Formula & Space group & System & Theory & VRH shear modulus G [GPa] & Aggregate Young's modulus Y (VRH) [GPa] & VRH Poisson's ratio & Longitudinal wave speed c$_L$ in a polycrystal [km s⁻¹] & Polycrystalline transverse sound velocity [km s⁻¹] & Debye temperature (elastic) [K] \\
\hline
Hf$_3$Pd$_4$Si$_4$ & No. 71 & fixed Nb$_3$Pd$_4$Si$_4$ cell & PET-OMat-S (machine-learned potential) & 88.81 & 231.8 & 0.305 & 5.510 & 2.917 & 389.1 \\